Cl7 Co2 Ti1 (space group P2/c); r²SCAN+U+rVV10; density: 2.68 g/cc; energy relative to competing phases: 38 meV/atom
B2 Mn2 Si1 (space group Cmmm); PBEsol; density: 6.36 g/cc; N(E$_F$): 0.47 per eV per atom
Al1 H6 Li1 Mg1 (space group P-31c); r2SCAN; density: 1.36 g/cc; energy relative to competing phases: 10 meV/atom; crystal binding energy relative to isolated atoms: 2.56 eV/atom
NbSeI (space group F-43m); optB86b-vdW; density: 6.31 g/cc; energy relative to competing phases: 8 meV/atom
Mo1 O3 (space group P2$_1$/c); r²SCAN+rVV10; density: 4.73 g/cc; energy relative to competing phases: -44 meV/atom; crystal binding energy relative to isolated atoms: 5.73 eV/atom; vs expt.: Mo1 O3 (orthorhombic, Pnma): density = 4.69 g/cm³, cohesive energy = 2136 kJ/mol, or 5.535 eV per atom (atomization energy at 0 K)
Bi1 Ca2 H1 (space group I-42d), no spin; PBE; density: 4.73 g/cc; crystal binding energy relative to isolated atoms: 2.75 eV/atom
La1 Sb2 Zn2 (space group P-3m1), no spin; r2SCAN; density: 6.45 g/cc; crystal binding energy relative to isolated atoms: 2.98 eV/atom; N(E$_F$): 0.34 per eV per atom
Zn$_2$CoSe$_3$·8H$_2$O (space group Pmn2$_1$); r²SCAN+rVV10; density: 2.68 g/cc; energy relative to competing phases: 25 meV/atom; crystal binding energy relative to isolated atoms: 3.51 eV/atom
Er2 In1 Pd2 (space group P4/mbm); PBE; density: 10.09 g/cc; energy relative to competing phases: -13 meV/atom; N(E$_F$): 0.55 per eV per atom
B1 K1 O8 S2 (space group I-4); r2SCAN; density: 2.57 g/cc; energy relative to competing phases: 58 meV/atom; crystal binding energy relative to isolated atoms: 4.69 eV/atom
Cr2 F4 Mn1 O2 (space group P4$_2$/mnm); r²SCAN+U; density: 4.37 g/cc; energy relative to competing phases: 91 meV/atom
F5 Sb1 (space group Cc); r²SCAN+D4; density: 4.22 g/cc
H2 Mn1 (space group Fm-3m); r²SCANh; density: 4.56 g/cc
Pt (space group Fm-3m), no spin; r2SCAN; density: 21.19 g/cc; crystal binding energy relative to isolated atoms: 5.68 eV/atom; N(E$_F$): 1.916 per eV per atom; vs expt.: Pt (cubic, Fm-3m): density = 21.5 g/cm³ (298 K); Pt (fcc, Fm-3m): cohesive energy = 564 kJ/mol
FeMoO4Cl (space group P4/nmm); PBE; density: 3.18 g/cc; energy relative to competing phases: -24 meV/atom; crystal binding energy relative to isolated atoms: 5.18 eV/atom
F4 Mn1 (space group P-1); r²SCAN+U; density: 3.75 g/cc; energy relative to competing phases: 47 meV/atom
Cu2 Ga6 Th1 U1 (space group P4mm); PBE; density: 9.10 g/cc; energy relative to competing phases: 33 meV/atom; crystal binding energy relative to isolated atoms: 3.85 eV/atom; N(E$_F$): 0.86 per eV per atom
elpasolite Cs$_2$LiLaBr$_6$ (space group Fm-3m); r²SCAN+rVV10; density: 4.22 g/cc; crystal binding energy relative to isolated atoms: 3.74 eV/atom; vs expt.: Cs2LiLaBr6 (elpasolite, Fm-3m): density = 4.2 g/cm³ (single crystal, Ce-doped)
Cl6 Cr1 Cs1 Ni1 (space group F-43m); PBE; density: 3.31 g/cc; energy relative to competing phases: 223 meV/atom; crystal binding energy relative to isolated atoms: 3.04 eV/atom
ZnSO4 (space group P-43n); r2SCAN; density: 2.38 g/cc; energy relative to competing phases: 30 meV/atom; crystal binding energy relative to isolated atoms: 4.17 eV/atom; vs expt.: ZnSO4 (Pnma): density = 3.8 g/cm³, cohesive energy = 2389 kJ/mol (atomisation enthalpy at 298 K)
Ca3 Ne1 O4 Tl2 (space group P-3m1); r²SCAN+rVV10; density: 5.80 g/cc; crystal binding energy relative to isolated atoms: 4.45 eV/atom
Zr3Co3Ga2Si (space group Amm2); PBE; density: 7.43 g/cc; energy relative to competing phases: 31 meV/atom; crystal binding energy relative to isolated atoms: 5.46 eV/atom; N(E$_F$): 0.66 per eV per atom
B8 Mn1 V1 (space group P2$_1$2$_1$2); PBE; density: 4.28 g/cc; energy relative to competing phases: 49 meV/atom; crystal binding energy relative to isolated atoms: 6.25 eV/atom; N(E$_F$): 0.20 per eV per atom
Al1 Mn1 O5 Sr2 (space group Pmc2$_1$); r2SCAN; density: 4.76 g/cc; crystal binding energy relative to isolated atoms: 5.67 eV/atom